{"compound": "a-SiO2 (4.1 OH/nm²)", "system": "reaction O-H* + Cu(hfac)2 → O-Cu(hfac)* + Hhfac (Cu(hfac)2 = bis(hexafluoroacetylacetonato)copper) at a full inhibitor layer of (dimethylamino)trimethylsilane (bound by SiMe3(NMe2) + H* → SiC3H9* + C2H7N; 2.8 per nm²), less one molecule per cell,, 1.45 nm² cell, gas at 10 Pa", "method": "transition-state theory on ωB97M-V//r2SCAN+rVV10", "remark": "not checked against measurements; one patch of a glass that a learned potential made; the slab has a lower form; with estimated vibrations", "Ea for desorption of the gaseous product (Arrhenius, 250 °C) [eV]": 0.67, "log10 k in s⁻¹ for the product desorption step at 250 °C": 11.9}
{"compound": "a-HfO2 (6.7 OH/nm²)", "system": "reaction C2H6ClOSi* + H* → C2H7ClOSi at a full inhibitor layer of dichlorodimethylsilane (bound by SiMe2Cl2 + H* → SiC2H6Cl* + HCl; 3.3 per nm²), 1.19 nm² cell", "method": "transition-state theory on HSE06-D3(BJ)//r2SCAN+rVV10", "remark": "r2SCAN+rVV10 missed its lab check on layers' densities and losses; one patch of a glass that a learned potential made", "Ea for desorption of the gaseous product (Arrhenius, 250 °C) [eV]": 0.98, "log10 k in s⁻¹ for the product desorption step at 250 °C": 8.9}
{"compound": "amorphous Si3N4 with 4.3 NH2 and 4.3 NH per nm²", "system": "reaction N-H* + HfCl4 → N-HfCl3* + HCl at a full inhibitor layer of pinacolborane (bound by HBpin + H* → BC6H12O2* + H2; 1.7 per nm²), 1.16 nm² cell, gas at 10 Pa", "method": "transition-state theory on optB88-vdW//r2SCAN+rVV10", "remark": "not checked against measurements; its edge-sharing tetrahedra may be unusually reactive; one patch of a glass that a learned potential made; the separated products may be too high; the slab has a lower form; with estimated vibrations", "Ea for desorption of the gaseous product (Arrhenius, 250 °C) [eV]": 0.60, "log10 k in s⁻¹ for the product desorption step at 250 °C": 10.0}